NiBeSi (space group F-43m); r²SCAN; atomic volume 11.8 A^3/atom
LiMgGa (space group Pnma), wavelength: 350, thickness: 10; GGA-PBEsol; CIE 1976 colour parameter b* -2; chroma √(a*² + b*²) 2; solar absorptance α_s (flat surface) 30 %; visible light transmittance of a film 10 nm thick 11 %; spectral width of the hyperbolic region 0.00 eV; ΔR between polarizations at 350 nm 8 points
SnAsBr (space group P-3m1); optB88-vdW; magnetic moment per atom 0.00 Bohr magnetons per atom
PtCuIn3Sn (space group Pmm2), wavelength: 900, thickness: 10; GGA-PBEsol; minimum plasma energy over polarizations 6.28 eV; reflectance (900 nm) 73 %; localized surface plasmon resonance quality factor −ε_1/ε_2 at 900 nm 0.61; lightness in CIE L*a*b* colour space 87; CIELAB red–green component -1; CIE 1976 colour parameter b* -1
Na3TiPt2 (space group P4/mmm); r²SCAN; atomic volume 22.4 A^3/atom
K2BC3N3 (space group Fdd2); r²SCAN+rVV10 (remark: without LO-TO splitting); highest phonon wavenumber at q = 0 (without LO–TO splitting) 2159 cm-1
2H-molybdenum sulfide selenide (space group P63mc), temperature: 300, bands: hse06, carriers: holes, doping: 19; perturbation theory (r²SCAN); AMSET input high-frequency relative permittivity 12.4
BaPtSb (space group P-6m2); r²SCAN+rVV10; atomic volume 29.3 A^3/atom